First-principles data

According to PBEsol, TlK₄F₅ in I4, no. 79 has a calculated lowest direct band-gap energy E_dir of 4.426 eV.

According to HSE06, Pb₂Mg₂Sr in I4/mmm, no. 139 has a mean atomic volume of 30.8 Å³/atom.